DFT results

compound	symmetry	system	theory	result
YCa₁₅TlSi₇O₃₂	Pm, monoclinic	NSP calculation	PBE0	volume 14.0 Å³/atom
orthorhombic beryllium silicon nitride	-	-	HSE	computed least direct gap 6.67 eV
(100)-oriented CaCdBeSeO₄F₄ surface	I4̄m2, tetragonal	-	r²SCAN	ionization energy 8.43 eV
calcium nickel copper arsenide Ca₆NiCu₅As₆	P6̄2m, hexagonal	(101̄2) surface, NSP calculation	r²SCAN	surface energy 1.06 J/m2
Al₄GeSb₂Te	I4̄2m, tetragonal	-	r2SCAN+rVV10	static permittivity that screens a point charge 11.9
niobium vanadium rhenium nitride NbV₂Re₆N₆	P6₃/mmc, hexagonal	-	r²SCAN	energy of formation -0.58 eV/atom
lithium iron(III) oxide (LiFeO₂)	Pnma, orthorhombic	(101) surface	r²SCAN	surface energy 1.05 J/m2
Ni2GeO4	Fd-3m	face: (1 1 1)	r2SCAN+U	share of the equilibrium shape on its main form of face 42 %; flatness of the equilibrium shape 1; elongation of the equilibrium shape 1